Crystal, Symmetry, Case, Functional, Remark, Result
gamma′-tetracobalt nitride, -, -, DFT-PBEsol, -, cell volume per atom 9.9 Å3/atom
BaLaAgS3, #63, uniaxial strain ∥ [001]: +3%, vdW-DF-C09, -, elastic strain energy 5.446 meV/atom; applied uniaxial stress (σ > 0 for tension) 2.259 GPa
K6Hg3O, #12, -, DFT-PBEsol, without LO-TO splitting, maximum zone-center phonon frequency (no LO-TO splitting) 276 cm⁻¹
Mn3Ga2Al, #65, strained +4.5% in shear between [010] and [001], hybrid DFT (HSE06), -, net spin moment 2.04 μB per atom
BaPdO3, #186, uniaxial strain ∥ [11-20]: +2.4%, DFT (r2SCAN), without LO-TO splitting, maximum zone-center phonon frequency (no LO-TO splitting) 603 cm⁻¹
MgGa2GeN4, #121, -1.5% axial strain along [001] at fixed cross-section, DFT-PBEsol, -, lowest zone-centre optic mode frequency (negative when imaginary) 204.0 cm⁻¹
Pb8Si7C, R3m, on the lattice of Sn8Si7C, optB88-vdW, -, mean density of states in a window of roughly ±0.4 eV centred on EF 0.175 states/eV per atom
Cd3PClI2, #6, -, DFT-PBEsol, -, calculated electronic band gap 1.21 eV
Rb2Cu2SSe, #38, -, DFT (LDA), -, cell volume per atom 28.8 Å3/atom
BaZn2GeGa, #107, -, DFT (r2SCAN), -, cell volume per atom 21.7 Å3/atom
MoSSe, #8, under biaxial strain of +1.5% in the (100) plane, HSE06+D3(BJ), -, calculated minimum direct energy gap 1.838 eV; elastic strain energy 6.976 meV/atom; average of the two in-plane principal stresses (tension taken as positive) 4.120 GPa
Sc6AlN7, #148, -, DFT (r2SCAN), -, harmonic mean of the directional hole effective masses 0.379 m0
Ca3Ta2O8, R-3m, -, hybrid DFT (HSE06), -, calculated minimum direct energy gap 5.715 eV
Ca3Cd2Al, P4/mmm, on the lattice of Ca3Mg2Al, DFT-PBEsol, -, mean density of states in a window of roughly ±0.2 eV centred on EF 0.596 states/eV per atom; ħω_p (directional average) 5.434 eV; intraband plasma frequency ωp (E ∥ ab) 5.374 eV; c-axis Drude plasma frequency 5.554 eV; mean ρ0 × λ over crystal directions 12.77 10⁻¹⁶ Ω m²; resistivity–mean free path product in the basal plane 12.79 10⁻¹⁶ Ω m²
K2NaP, #216, -, hybrid DFT (HSE06), -, calculated minimum direct energy gap 1.584 eV
TiRuAuPt, #47, in the TiRuIrPt lattice, hybrid DFT (HSE06), -, calculated electronic band gap 0.00 eV